{"compound": "a Si dangling bond (backed by three O) with added O near the interface of SiO2 on Si0.75Ge0.25(110) strained to Si", "system": "4.3 Å into the amorphous SiO2 from interface 2", "method": "r²SCAN", "remark": "one site in one model; shallow levels aren't counted; a lower structure may be missing", "charge state stable throughout the band gap of Si0.75Ge0.25 [e]": -1}